Simulation summary

monoclinic HfO₂, N interstitial, charge +2, spin 1/2, about C1 symmetry | r2SCAN on HSE06 geometries | total spin population on the Hf atoms 0.02 electrons | total spin population on the N atoms 0.66 electrons | total spin population on the O atoms 0.32 electrons